Calculations on the Re–H complex (Re_W–H_i) in 2H-WSe2 (2H polytype, at the measured lattice, charge +1, C2v symmetry) with RPBE yield a H–W separation averaged over 2 neighbours of the defect's hydrogen atom (72-site supercell, single-k-point sampling) of 1.864 Å.